First-principles data

With RPA@PBEsol, we obtain for B2 TiAl in Pm-3m, #221 (remark: doubtful: it includes the strain energy of another functional's geometry) an energy of formation of -0.3 eV per atom. In the lab, TiAl (P4/mmm) shows a formation enthalpy of -17.4 kcal/mol (298 K).

With HSE, we obtain for MgCdGe in F-43m, #216 an energy of formation of -0.1 eV per atom.